DFT results

- hexagonal Sc2Sn (P6_3/mmc): LDA+SOC density of states within about 0.2 eV of the Fermi level 1.577 states/eV per atom